{"formula": "adsorbate-free amorphous HfO2", "case": "recoil ejection of O from the surface, T = 0 K, cell area A = 1.19 nm², outward recoil ⊥ surface, O bound to 3 substrate Hf atoms, height −1.21 Å relative to the topmost atom", "xc": "RPBE on r2SCAN geometries", "remark": "not checked against measurements; a learned potential made the glass", "E_removal (neutral O to infinite separation, unrelaxed) [eV]": 9.01}
{"formula": "initially bare β-Si3N4(10-10), then modified (2 N replaced by 3 O: 6.0 per nm²)", "case": "recoil ejection of SiO3 from the surface, kick along the outward normal to the group SiO3 as a whole with ligands that it shared with its neighbours, which has 1 Si-O and 3 O-Si bonds to the surface and whose Si lies 2.42 Å below the highest atom, 1.32 nm² cell at 0 K", "xc": "RPBE on r2SCAN geometries", "remark": "not checked against measurements", "energy cost of removing a neutral SiO3 group with both fragment and surface held rigid [eV]": 18.00}